Crystal, Space group, System, Method, Remark, Result
Ta6Cr5Mn, Immm, "(001) surface, 19.4 Å film", HSE06, -, density of states within about 0.2 eV of the Fermi level 0.766 states/eV per atom
Pt3Pd, P63/mmc, "(0001) surface, 7.0 Å film", r2SCAN+SOC, -, density of states within about 0.2 eV of the Fermi level 1.642 states/eV per atom
orthorhombic LaPtGa₂, "Cmcm, No. 63", -, PBEsol, -, density of states within about 0.2 eV of the Fermi level 0.663 states/eV per atom; shear modulus (Hill average) 33.52 GPa; Young's modulus (Hill average) 90.61 GPa; Poisson's ratio (Hill average) 0.351; longitudinal speed of sound in a polycrystal 3.933 km/s; transverse speed of sound in a polycrystal 1.882 km/s
(101̄0)-oriented hexagonal Mn₃Ni surface, "P6₃/mmc, No. 194", film thickness 4.3 Å, PBEsol, -, density of states within about 0.2 eV of the Fermi level 1.207 states/eV per atom
(101̄0)-oriented rhombohedral InTeS₂ surface, "R3̄m, No. 166", film thickness 10.9 Å, HSE06, -, density of states within about 0.2 eV of the Fermi level 0.138 states/eV per atom
(1 0 0)-oriented orthorhombic La₂Ir₂Ni surface, "Immm, No. 71", film thickness 6.4 Å, r2SCAN+rVV10, -, density of states within about 0.2 eV of the Fermi level 0.990 states/eV per atom
NbSi2C3, Imm2, "(100) surface, 9.4 Å film", HSEsol, -, density of states within about 0.2 eV of the Fermi level 0.215 states/eV per atom
Mg2La2Sb2N, I4/mmm, -, r2SCAN+SOC, -, density of states within about 0.2 eV of the Fermi level 0.330 states/eV per atom
YRhPdZn, F-43m, "(110) surface, 9.1 Å film", PBEsol, doubtful, density of states within about 0.2 eV of the Fermi level 0.482 states/eV per atom
(1 1 0)-oriented tetragonal ScHfCo₂ surface, "P4/mmm, No. 123", film thickness 6.6 Å, HSE06, doubtful, density of states within about 0.2 eV of the Fermi level 0.348 states/eV per atom
ScGeO, P4/nmm, -, mBEEF, -, density of states within about 0.2 eV of the Fermi level 0.191 states/eV per atom
(112̄0)-oriented trigonal Ti₂CoNi₂Si₄ surface, "P3m1, No. 156", film thickness 7.7 Å, BEEF-vdW, -, density of states within about 0.2 eV of the Fermi level 0.625 states/eV per atom
(1 1 1)-oriented cubic UGe₃ surface, "Pm3̄m, No. 221", film thickness 9.6 Å, r²SCAN, -, density of states within about 0.2 eV of the Fermi level 1.241 states/eV per atom
Pd5Zn6, C2/m, "(110) surface, 10.5 Å film", HISS, -, density of states within about 0.2 eV of the Fermi level 0.257 states/eV per atom
Sc2Ir3Zn, P-3m1, "(11-20) surface, 13.3 Å film", HSE06, -, density of states within about 0.2 eV of the Fermi level 0.404 states/eV per atom
AuAg8, -, "(110) film, about 12 Å thick ({100} on the underlying cubic axes), with In for the outermost Ag", PBEsol, -, density of states within about 0.2 eV of the Fermi level 0.367 states/eV per atom
B1 InSe, -, -, vdW-DF-cx, -, density of states within about 0.2 eV of the Fermi level 0.505 states/eV per atom; mean Fermi velocity 8.366 10⁵ m/s
(101̄0)-oriented hexagonal Sc₆RuGa₂ surface, "P6̄2m, No. 189", film thickness 13.2 Å, LDA, -, density of states within about 0.2 eV of the Fermi level 1.360 states/eV per atom
U2SbN2, I4/mmm, "(101) surface, 3.6 Å film", HSE06, -, density of states within about 0.2 eV of the Fermi level 0.265 states/eV per atom; spin polarisation near the Fermi level 51.02 %; largest spin moment on one atom 1.385 μB
Mg2Pd3Sn2, R3m, "(11-20) surface, 11.2 Å film", r2SCAN+SOC, doubtful, density of states within about 0.2 eV of the Fermi level 0.447 states/eV per atom
Ti₅Sb₃, -, "thin film exposing the (101) face, ≈7 Å thick, Ti → Nb substitution at the outermost Ti sites", HSE06, -, density of states within about 0.2 eV of the Fermi level 0.463 states/eV per atom
tetragonal La₂YNi₂B₂N₃, "I4/mmm, No. 139", -, r²SCAN, -, density of states within about 0.2 eV of the Fermi level 0.447 states/eV per atom
tetragonal IrCo₄Al₅, "P4/mmm, No. 123", -, PBEsol, -, density of states within about 0.2 eV of the Fermi level 0.439 states/eV per atom
(1 0 0)-oriented monoclinic V₇Mo₂ surface, "C2/m, No. 12", film thickness 17.9 Å, PBEsol, -, density of states within about 0.2 eV of the Fermi level 1.337 states/eV per atom
Au3Ag4, C2/m, "(001) surface, 12.5 Å film", r2SCAN+rVV10, doubtful, density of states within about 0.2 eV of the Fermi level 0.240 states/eV per atom
tetragonal SrRuAgP, "P4/nmm, No. 129", -, mBEEF, -, density of states within about 0.2 eV of the Fermi level 0.414 states/eV per atom
(1 0 0)-oriented tetragonal Zr₆PtPd surface, "I4/mmm, No. 139", film thickness 7.0 Å, r2SCAN+D3(BJ)-ATM, -, density of states within about 0.2 eV of the Fermi level 1.338 states/eV per atom
RuB, -, "thin film exposing the (112̄0) face, ≈7 Å thick, Ru → Co substitution at the outermost Ru sites", HSE06, -, density of states within about 0.2 eV of the Fermi level 0.148 states/eV per atom; spin polarisation near the Fermi level 12.22 %; largest spin moment on one atom 1.482 μB
BaZn2InSn, P4/nmm, "(100) surface, 4.6 Å film", HSE06, -, density of states within about 0.2 eV of the Fermi level 0.487 states/eV per atom
(112̄0)-oriented hexagonal Ti₄SnC₂Se surface, "P6̄m2, No. 187", film thickness 6.4 Å, HSE06, -, density of states within about 0.2 eV of the Fermi level 0.360 states/eV per atom
AgAl, Pmmn, "(001) surface, 4.7 Å film", r²SCAN, doubtful, density of states within about 0.2 eV of the Fermi level 0.418 states/eV per atom
Fe₄Ge, -, "thin film exposing the (110) face, ≈9 Å thick, Fe → Os substitution at the outermost Fe sites", r²SCAN, -, density of states within about 0.2 eV of the Fermi level 0.550 states/eV per atom; spin polarisation near the Fermi level -20.94 %; largest spin moment on one atom 2.984 μB